First-principles data

Compound  Space group  System  Theory  Result  measured
monoclinic Si$_{5}$Ge$_{2}$Sn$_{3}$  Cm  +1% biaxial strain in the (001) plane  DFT-PBEsol  length of lattice vector a 21.62 Å; b 4.119 Å; unit-cell edge length c 5.712 Å; volumetric mass density 4.348 g cm⁻³; average nearest-neighbor distance 2.458 Å; minimum distance from Sn to its nearest neighbors 2.567 Å  -
orthorhombic TiSi$_{3}$O$_{8}$  Cmmm  -  DFT-PBEsol  length of lattice vector a 6.026 Å; b 6.122 Å; unit-cell edge length c 5.519 Å; volumetric mass density 4.243 g cm⁻³; average nearest-neighbor distance 1.794 Å  -
24R-SiC  R3m  +2.4% uniaxial strain along [1-100]  DFT-PBE  length of lattice vector a 3.148 Å; unit-cell edge length c 60.61 Å; volumetric mass density 3.117 g cm⁻³; average nearest-neighbor distance 1.900 Å; minimum distance from Si to its nearest neighbors 1.899 Å; d$_{max}$ from Si to its first coordination shell 1.924 Å  unstrained SiC (27R, R3m): a = 3.08, c = 68 Å; unstrained SiC (4H, P63mc): density 3.2 g/cm³
orthorhombic HfTiGe$_{2}$  Pmma  +1.2% biaxial strain in the (001) plane  DFT-PBEsol  length of lattice vector a 7.640 Å; b 3.835 Å; unit-cell edge length c 4.653 Å; volumetric mass density 9.052 g cm⁻³; average nearest-neighbor distance 2.708 Å; minimum distance from Ge to its nearest neighbors 2.708 Å  -